Simulation summary

r2SCAN molecular dynamics run on bare (100) face of W, one impact of a neutral 25 eV He atom, target at 0 K, bombarded at normal incidence, line of incidence 1.08 Å from W in the surface plane and 1.44 Å from W 1.5 Å beneath it, depth zero at the highest host atom, negative on the vacuum side (remark: one trajectory, not a mean) finished: gain in potential energy (at 12.4 fs) = 6.42 eV, gain in potential energy (at 15.1 fs) = 15.68 eV, gain in potential energy (at 19.1 fs) = 17.62 eV, gain in potential energy (at 20.6 fs) = 9.25 eV, gain in potential energy (at 28.7 fs) = 10.41 eV, gain in potential energy (at 33.5 fs) = 1.61 eV
r2SCAN molecular dynamics run on H-modified Mo(110) (4.8 H nm⁻² added to the bare surface), recoil ejection of Mo from the surface, kick along the outward normal to the Mo atom, which has 10 Mo-Mo and 2 Mo-H bonds to the surface and lies 1.10 Å below the highest atom, 0.84 nm² cell at 0 K, one trajectory after a recoil of 8.122 eV finished: gain in potential energy (at 139.39 fs) = 7.00 eV, gain in potential energy (at 181.19 fs) = 7.19 eV
r2SCAN molecular dynamics run on H-terminated Si0.5Ge0.5(100)-(2×1) (one H per dimer atom) after addition of 1.6 HF per nm², recoil ejection of F from the surface, 7.8 eV primary knock-on atom F, 0.23 Å deeper than the outermost atom, 1 F–Si bond to the slab, directed along the normal toward vacuum, 1.22 nm² cell, 0 K, one simulation finished: gain in potential energy (at 6.25 fs) = 1.34 eV, gain in potential energy (at 13.4 fs) = 2.93 eV, gain in potential energy (at 20.38 fs) = 3.96 eV, gain in potential energy (at 30.88 fs) = 5.05 eV, gain in potential energy (at 42.88 fs) = 5.84 eV, gain in potential energy (at 56.38 fs) = 6.27 eV
r2SCAN molecular dynamics run on bare (111) face of Pt, one impact of a neutral 6.8 eV Xe atom, 30° off normal, 0 K slab, initial line of flight 1.38 and 1.86 Å from two Pt atoms of the top layer, depth z positive into the slab from the outermost host atom (remark: one trajectory, not a mean) finished: gain in potential energy (at 122.8 fs) = 2.16 eV, gain in potential energy (at 152.8 fs) = 2.35 eV, gain in potential energy (at 211.7 fs) = 2.11 eV, gain in potential energy (at 240.4 fs) = 1.99 eV, gain in potential energy (at 269.2 fs) = 1.90 eV, gain in potential energy (at 327 fs) = 1.21 eV
r2SCAN molecular dynamics run on m-HfO2(-111) fluorinated to 18.3 F atoms/nm², one impact of a neutral 35 eV Ar atom, incident along the normal, aimed at a point 0.1 Å from the middle of the widest gap between the top atoms, on a line that passes 1.73 Å from F 1.0 Å above the top and 1.85 Å from F 0.3 Å above the top, slab at 0 K, depths below the host's highest atom, negative above it (remark: one trajectory, not a mean) finished: gain in potential energy (at 118.2 fs) = 13.36 eV, gain in potential energy (at 202.2 fs) = 10.75 eV
r2SCAN molecular dynamics run on Si(100)-(2×1), with one Cl on each dimer atom, one impact of a neutral 25 eV Ar atom, incident along the normal, aimed at a point 0.1 Å from the middle of the widest gap between the top atoms, on a line that passes 1.90 Å from Si 1.2 Å below the top and 0.15 Å from Si 2.5 Å below the top, slab at 0 K, depths below the host's highest atom, negative above it (remark: one trajectory, not a mean) finished: gain in potential energy (at 556 fs) = 11.21 eV
r2SCAN molecular dynamics run on F-modified Cu(111) (4.6 F nm⁻² added to the bare surface), recoil ejection of CuF from the surface, kick along the outward normal to the group CuF as a whole with ligands that it shared with its neighbours, which has 9 Cu-Cu and 2 F-Cu bonds to the surface and whose Cu lies 1.45 Å below the highest atom, 0.66 nm² cell at 0 K, one trajectory after a recoil of 5.387 eV (remark: may be off, as the trajectory didn't conserve energy well) finished: gain in potential energy (at 155.03 fs) = 4.46 eV
r2SCAN molecular dynamics run on graphite (0001), one impact of a neutral 14 eV Ar atom, 60° off normal, 0 K slab, initial line of flight 1.38 and 1.31 Å from two C atoms of the top layer, depth z positive into the slab from the outermost host atom (remark: one trajectory, not a mean) finished: gain in potential energy (at 177.8 fs) = 1.13 eV
r2SCAN molecular dynamics run on α-cristobalite SiO2(101) with 4.9 Si-CH3 per nm², recoil ejection of CH3 from the surface, kick along the outward normal to the group CH3 as a whole, which has 1 C-Si bond to the surface and whose C lies 0.70 Å below the highest atom, 1.63 nm² cell at 0 K, one trajectory after a recoil of 4.817 eV finished: gain in potential energy (at 6.97 fs) = 1.24 eV, gain in potential energy (at 16.66 fs) = 2.82 eV, gain in potential energy (at 28.66 fs) = 3.77 eV, gain in potential energy (at 48.16 fs) = 4.20 eV
r2SCAN molecular dynamics run on MoS2 (monolayer), one impact of a neutral 15 eV Ar atom, incident along the normal, aimed at a point 0.1 Å from the highest atom, which is S, on a line that passes 0.10 Å from S at the top and 1.73 Å from Mo 1.6 Å below the top, slab at 0 K, depths below the host's highest atom, negative above it (remark: one trajectory, not a mean) finished: gain in potential energy (at 1.3 fs) = -0.01 eV, gain in potential energy (at 8.9 fs) = 0.09 eV, gain in potential energy (at 16.7 fs) = 1.10 eV, gain in potential energy (at 25.1 fs) = 5.43 eV, gain in potential energy (at 29.4 fs) = 7.57 eV, gain in potential energy (at 56.8 fs) = 9.32 eV
r2SCAN molecular dynamics run on clean TiN(100) surface after addition of 11.2 Cl/nm², recoil ejection of Cl from the surface, one trajectory with 3.312 eV imparted along the outward normal to the topmost atom, Cl, held to the surface by 1 Cl-Ti bond, 0.71 nm² surface cell at 0 K (remark: the fragment may still share charge with the slab where its flight was stopped) finished: gain in potential energy (at 14.25 fs) = 0.88 eV, gain in potential energy (at 27.6 fs) = 1.72 eV, gain in potential energy (at 47.24 fs) = 2.25 eV, gain in potential energy (at 72.51 fs) = 2.30 eV
r2SCAN molecular dynamics run on β-Si3N4(0001) with 6.0 OH and 6.0 NH per nm², recoil ejection of NH from the surface, kick along the outward normal to the group NH as a whole, which has 2 N-Si bonds to the surface and whose N lies 1.35 Å below the highest atom, 1.50 nm² cell at 0 K, one trajectory after a recoil of 11.47 eV finished: gain in potential energy (at 59.51 fs) = 9.61 eV, gain in potential energy (at 74.95 fs) = 8.96 eV, gain in potential energy (at 91.82 fs) = 8.46 eV